Computed values

Al5InWO12 in P1 by DFT-PBEsol (remark: doubtful: it includes the strain energy of another functional's geometry) -> formation energy referenced to the R-3 phases of In6WO12 and Al6WO12 28.39 meV atom⁻¹